1. monoclinic Cr2Na2S6Sb (C2/m, #12): r2SCAN mean Bader charge (Na) 0.87 e, mean Bader charge (Cr) 1.42 e, mean Bader charge (Sb) 1.50 e, mean Bader charge (S) -1.01 e
2. LiPbLaCl6 (P-31c): r²SCAN+rVV10 mean Bader charge (Li) 0.92 e, mean Bader charge (Pb) 1.38 e, mean Bader charge (La) 2.13 e, mean Bader charge (Cl) -0.74 e
3. tetragonal Al4MnRu3 (I4/mmm, #139): r2SCAN mean Bader charge (Mn) -0.01 e, mean Bader charge (Ru) -2.54 e, mean Bader charge (Al) 1.91 e
4. NbMnPt2 (P4/mmm): r2SCAN mean Bader charge (Nb) 1.32 e, mean Bader charge (Mn) 0.65 e, mean Bader charge (Pt) -0.99 e
5. orthorhombic Ge4Pd3Y2 (Cmce, #64): r2SCAN mean Bader charge (Y) 1.66 e, mean Bader charge (Pd) -0.68 e, mean Bader charge (Ge) -0.32 e
6. monoclinic ClPaRbSe2 (P21/m, #11): r²SCAN+rVV10 mean Bader charge (Rb) 0.84 e, mean Bader charge (Pa) 2.18 e, mean Bader charge (Se) -1.15 e, mean Bader charge (Cl) -0.72 e
7. Hf5Mn4Al (P4/mmm): r2SCAN mean Bader charge (Hf) 1.02 e, mean Bader charge (Mn) -1.07 e, mean Bader charge (Al) -0.82 e
8. hexagonal B4HfMg (P6/mmm, #191): r2SCAN mean Bader charge (Mg) 1.68 e, mean Bader charge (Hf) 1.73 e, mean Bader charge (B) -0.85 e
9. tetragonal ordered La3In0.8Al0.2 (P4/mmm, #123): r2SCAN mean Bader charge (La) 0.57 e, mean Bader charge (In) -1.72 e, mean Bader charge (Al) -1.63 e
10. orthorhombic AgCl4CsTl2 (Cmcm, #63): r²SCAN+rVV10 mean Bader charge (Cs) 0.87 e, mean Bader charge (Tl) 0.73 e, mean Bader charge (Ag) 0.54 e, mean Bader charge (Cl) -0.72 e
11. orthorhombic AgBr4CuLi2 (Pmn21, #31): r²SCAN+rVV10 mean Bader charge (Li) 0.89 e, mean Bader charge (Ag) 0.48 e, mean Bader charge (Cu) 0.54 e, mean Bader charge (Br) -0.70 e
12. Ca6(Te2O6)(TeO3)2Br4 (C2/m): r2SCAN mean Bader charge (Ca) 1.64 e, mean Bader charge (Te) 2.29 e, mean Bader charge (Br) -0.80 e, mean Bader charge (O) -1.32 e
13. tetragonal Cu3MnZr4 (P4/mmm, #123): r2SCAN mean Bader charge (Zr) 1.18 e, mean Bader charge (Mn) -0.91 e, mean Bader charge (Cu) -1.27 e
14. monoclinic Br2I6Na3Pa (C2/m, #12): r²SCAN+rVV10 mean Bader charge (Na) 0.87 e, mean Bader charge (Pa) 2.16 e, mean Bader charge (I) -0.51 e, mean Bader charge (Br) -0.85 e
15. orthorhombic FrP7 (Pbcm, #57): r²SCAN+rVV10 mean Bader charge (Fr) 0.82 e, mean Bader charge (P) -0.12 e
16. tetragonal BaGe2In4 (P42/mnm, #136): r2SCAN mean Bader charge (Ba) 1.29 e, mean Bader charge (In) 0.06 e, mean Bader charge (Ge) -0.76 e
17. In12GaSn3 (P4/mmm): r2SCAN mean Bader charge (In) 0.05 e, mean Bader charge (Ga) -0.15 e, mean Bader charge (Sn) -0.16 e
18. hexagonal C2GaHf4S (P-6m2, #187): r2SCAN mean Bader charge (Hf) 1.76 e, mean Bader charge (Ga) -1.09 e, mean Bader charge (C) -2.28 e, mean Bader charge (S) -1.42 e
19. orthorhombic Sc5Zr3 (Cmmm, #65): r2SCAN mean Bader charge (Sc) 0.91 e, mean Bader charge (Zr) -1.52 e
20. tetragonal Ag2Eu3 (P4/mbm, #127): r2SCAN mean Bader charge (Eu) 0.93 e, mean Bader charge (Ag) -1.39 e
21. monoclinic Au8Pd2Sn (C2/m, #12): r2SCAN mean Bader charge (Pd) 0.07 e, mean Bader charge (Au) -0.13 e, mean Bader charge (Sn) 0.92 e
22. tetragonal Pu5Si3 (I4/mcm, #140): r2SCAN mean Bader charge (Pu) 0.87 e, mean Bader charge (Si) -1.45 e
23. orthorhombic CoRh5V2 (Pbam, #55): r2SCAN mean Bader charge (V) 1.27 e, mean Bader charge (Co) 0.07 e, mean Bader charge (Rh) -0.52 e
24. orthorhombic AlGaHfZn (Pmmm, #47): r2SCAN mean Bader charge (Hf) 1.10 e, mean Bader charge (Zn) -0.54 e, mean Bader charge (Ga) -0.82 e, mean Bader charge (Al) 0.26 e
25. monoclinic Co3GaLa6 (P21/m, #11): r2SCAN mean Bader charge (La) 0.99 e, mean Bader charge (Co) -1.48 e, mean Bader charge (Ga) -1.50 e
26. triclinic C8H13BaCoNO10 (P-1, #2): r²SCAN+U+rVV10 mean Bader charge (Ba) 1.72 e, mean Bader charge (Co) 1.41 e, mean Bader charge (C) 0.96 e, mean Bader charge (O) -1.28 e, mean Bader charge (N) -1.12 e, mean Bader charge (H) 0.24 e
27. CuMnScSe3 (P21/m): r2SCAN mean Bader charge (Cu) 0.25 e, mean Bader charge (Mn) 1.21 e, mean Bader charge (Sc) 1.77 e, mean Bader charge (Se) -1.08 e
28. trigonal O8PdSrV2 (P-3m1, #164): r2SCAN mean Bader charge (Sr) 1.71 e, mean Bader charge (Pd) 1.71 e, mean Bader charge (V) 2.26 e, mean Bader charge (O) -0.99 e
29. orthorhombic Pt3Rb2Te4 (Fmmm, #69): r²SCAN+rVV10 mean Bader charge (Rb) 0.81 e, mean Bader charge (Pt) -0.48 e, mean Bader charge (Te) -0.04 e
30. monoclinic Br4F2Rb2Ta (C2/m, #12): r²SCAN+rVV10 mean Bader charge (Rb) 0.87 e, mean Bader charge (Ta) 2.35 e, mean Bader charge (Br) -0.66 e, mean Bader charge (F) -0.73 e
31. hexagonal Co6MgP4 (P-6m2, #187): r2SCAN mean Bader charge (Mg) 1.68 e, mean Bader charge (Co) 0.13 e, mean Bader charge (P) -0.62 e
32. orthorhombic Cl3F3N3P3 (Cmc21, #36): r²SCAN+rVV10 mean Bader charge (P) 3.60 e, mean Bader charge (N) -2.14 e, mean Bader charge (Cl) -0.63 e, mean Bader charge (F) -0.83 e